## bare (110)-oriented tungsten surface, Zr atom (bonded to 3 N, H and 2 C, and to W of the surface) of intact adsorbed ZrCp(NMe2)3, coverage = 0.88/nm2
r2SCAN+rVV10 results
remark: partly dissociated, with a bond stretched by over 18%
height relative to the topmost heavy atom of the surface before adsorption: 2.6 Å

## Cu$_{3}$Al in Pmmn, No. 59, carbon–vacancy complex (C$_\text{i}$–Vac$_\text{Cu}$), copper vacancy on 2b, setting with a < b
r2SCAN + defect scattering theory results
remark: not checked against measurements
average residual resistivity per at.% over crystal directions, dilute limit: 12.6 μΩ cm per at.%
a-axis residual resistivity per atomic percent in the dilute limit: 9.99 μΩ cm per at.%
Δρ$_{0}$,b/c in the dilute limit: 14.2 μΩ cm per at.%
specific residual resistivity along the c axis (dilute limit): 13.5 μΩ cm per at.%

## gaseous SiCl2(NMe3), name: dichloro(trimethylamine)silicon
binary-encounter-Bethe (BEB) theory on G0W0 levels//ωB97X-D3(BJ) results
remark: not checked against measurements
total ionisation cross section σ$_{ion}$ for 10 eV electrons: 0.490 Å²
total ionisation cross section σ$_{ion}$ for 12 eV electrons: 1.40 Å²
total ionisation cross section σ$_{ion}$ for 15 eV electrons: 3.96 Å²
total ionisation cross section σ$_{ion}$ for 20 eV electrons: 8.97 Å²
total ionisation cross section σ$_{ion}$ for 30 eV electrons: 16.0 Å²
total ionisation cross section σ$_{ion}$ for 50 eV electrons: 21.3 Å²

## ferroelectric orthorhombic (Pca2_1) ZrO$_{2}$ with 1.56% uncompensated oxygen vacancies (per O site), (001) film strained 0% biaxially, Zr$_{32}$O$_{63}$ model cell, polarization reversed uniformly by way of the tetragonal structure
HSE06 on r2SCAN+rVV10 geometries results
theoretical energy gap (at the transition state): 2.26 eV

## second transition state in the aqueous oxidation of the Si-H bond of SiH2(OH)-H by peracetic acid, 3 further explicit waters, etchant at 1 mol/L, multistep oxidation; at this point: 2 H transfers
ωB97M-V/SMD//B3LYP-D4 results
Wiberg index of the scissile Si–H bond to the leaving group: 0.86
IAO partial charge of the central Si: 1.01 e
leaving-hydrogen IAO charge: -0.21 e

## rutile SnO$_{2}$ in P4$_{2}$/mnm, No. 136, chromium-for-tin substitution, charge -1, spin 3/2, about D2h symmetry, nucleus: O with 3 Sn at 2.06 Å, 3.81 Å from the atom with the most spin, mean of 4 alike
PBEsol on HSE06 geometries results
remark: not a gapped ground state in this method
¹⁷O isotropic hyperfine coupling constant: -4.89 MHz
¹⁷O anisotropic hfi parameter (A∥ − a)/2: -0.23 MHz
C$_{Q}$(¹⁷O): 6.40 MHz
site spin magnetisation (Voronoi-cell integration): 0.006 electrons

## Cu_1 on Mo(211)
r2SCAN+rVV10 results
remark: this method missed its lab check on metal adatoms; the slab's magnetism may be an artefact
energy of adsorption from the free atom (negative for stable adsorption): -4.184 eV

## amorphous In-Zn-O with In:Zn = 1:5, O atom (of a hydroxyl; neighbours Zn at 2.01 Å (which has 4 O), Zn at 2.14 Å (4 O), In at 2.49 Å (6 O); H at 0.976 Å; 0.98 Å from the defect) at interstitial H (charge +1; as a hydroxyl; nearest metals Zn at 2.4 Å, Zn at 2.4 Å, Zn at 2.6 Å, Zn at 2.6 Å and In at 2.7 Å), 1 eV line broadening, absolute energy scale set by the measured peak of ZnO
r2SCAN with a full core hole results
remark: such values missed their lab check; a learned potential made the glass
O K-edge absorption onset at a cross section of 0.25 Mb: 533.53 eV
center of gravity of the O K-edge absorption from 528 to 548 eV: 538.80 eV
position of the 1st of 2 absorption peaks at the O K edge: 535.5 eV
O K-edge absorption peak energy (2nd of 2 peaks): 544.8 eV

## gas-phase reaction Ru(C2H5)Cp(CO)2 + C6H5OH → Ru(OC6H5)Cp(CO)2 + C2H6, second reactant: a molecular model of a phenolic hydroxyl; surface modeled: an oxidised carbon mask, or a resist
PW6B95-D3(BJ)//ωB97X-D3(BJ) results
remark: not checked against measurements
enthalpy of the singlet transition state for step 2 of 2 relative to the separated reactants at 298 K: 82.0 kJ mol⁻¹

## rearranged form of bare β-Si3N4(0001), recoil ejection of Si from the surface, kick 25° from the outward normal at a random open azimuth to the Si atom, which has 3 Si-N bonds to the surface and lies 0.66 Å below the highest atom, 1.50 nm² cell at 0 K, one trajectory after a recoil of 19.74 eV, the departing fragment being the kicked atoms with any ligands that hung on them, less any that have broken away
r2SCAN molecular dynamics results
maximum force holding the departing fragment back: 5.92 eV/Å
height gained by the departing fragment at the maximum pull-back force: 2.47 Å

## amorphous In-Ga-Zn oxide (In:Ga:Zn = 1:1:4), Zn atom (bonded to 4 O; 3.58 Å from the defect) at an O vacancy holding one H (charge -1; as H on metal; the missing O was bonded to 1 In and 3 Zn; nearest metals Zn at 1.7 Å, Zn at 1.9 Å, Zn at 2.0 Å, In at 2.4 Å and Zn at 3.6 Å)
HSE06 on r2SCAN geometries results
remark: such values missed their lab check; a learned potential made the glass; it may ionize in a larger cell; metals trap two of the electrons, and in HSE06 such forms are almost never as stable as charge +1; includes a lasting rearrangement of the glass
QCC C_Q for Zn-67: 19.7 MHz

## rhombohedral LaAlO$_{3}$ in R$\bar{3}$c, No. 167, manganese-for-aluminum substitution, N↑ − N↓ equivalent to 3 μB at q = +1 and 4 μB at q = 0
HISS results
remark: a lower electronic state was found; the carrier changes its orbital on the way; from an extrapolated curve; such barriers missed their lab check, and real ones can be far lower
classical electron capture barrier at charge +1 from the configuration coordinate diagram: 0.59 eV